Simulation summary

r²SCAN+rVV10 predicts that NiCo6Pt (space group P-6m2) has a formation energy of -0.07 eV per atom.
r²SCAN+D3(BJ) gives CuGaP2Se6 (space group P-31c) a formation energy of -0.25 eV per atom.
HSE06 predicts that ordered WSe1.5Te0.5 (space group P-6m2) (remark: doubtful: it includes the strain energy of another functional's geometry) has a formation energy of -0.47 eV per atom.
PBEsol predicts that Pd3Al7 (space group Im-3m) has a formation energy of -0.56 eV per atom.
Measurements on AgBiSe2 (P-3m1) find a formation enthalpy of -94.1 kJ/mol, or -0.244 eV/atom (298 K, EMF). RPA@r²SCAN gives rhombohedral AgBiSe2 (space group R-3m) a formation energy of -0.30 eV per atom.
r²SCAN+rVV10 gives Y3SbO6 (space group R-3) (remark: doubtful: it includes the strain energy of another functional's geometry) a formation energy of -3.23 eV per atom.
r²SCAN+D4 predicts that B4P3Bi (space group I-42m) (remark: doubtful: it includes the strain energy of another functional's geometry) has a formation energy of -0.08 eV per atom.
PBEsol predicts that Ti3Au2In (space group P4/mmm) has a formation energy of -0.35 eV per atom.
PBEsol predicts that ScPTe (space group P4/nmm) has a formation energy of -1.04 eV per atom.
LDA gives Cu2HgSiS2Se2 (space group Fmm2) a formation energy of -0.40 eV per atom.
LDA predicts that ordered Zr0.5Ti0.5NH (space group P4mm) has a formation energy of -1.06 eV per atom.
RPA@r²SCAN gives In2SSe2 (space group Immm) a formation energy of -0.60 eV per atom.
SCAN predicts that Nb3WFe2 (space group P4/mmm) (spins ferromagnetic) (remark: doubtful: it includes the strain energy of another functional's geometry) has a formation energy of -0.03 eV per atom.
PBEsol gives Ca2Ta2Ni11Pd (space group I4/mmm) a formation energy of -0.15 eV per atom.
PBEsol gives AuNiS2 (space group C2/c) a formation energy of -0.26 eV per atom.
vdW-DF-cx predicts that ordered Hf0.8Zr0.2Ag (space group P4/mmm) (remark: doubtful: it includes the strain energy of another functional's geometry) has a formation energy of 0.01 eV per atom.